Simulation summary

formula & system & functional & remark & thermodynamic charge-state transition energy (-1/-2) measured from the valence band top of 4H-SiC [eV] \\
\hline
Si vacancy with added 2 H near the interface of SiO2 on the polar faces of 4H-SiC & interface 1 (SiO$_2$ on the silicon face, (0001), of 4H-SiC), 0.7 Å into the 4H-SiC & HISS & one site in one model; the same calculation in HSE06 missed its lab check & 2.32 \\